crystal  space group  case  method  result
Cs2BaVI6  P2_1/c  -  DFT (PBE)  net moment 0.00 μB/atom
CdCl2-type nickel chloride  -  double counting: following, kelvin: 600  PBEsol+DMFT at 600 K  magnetic ions' share of the states at the poorer edge of that gap 38 %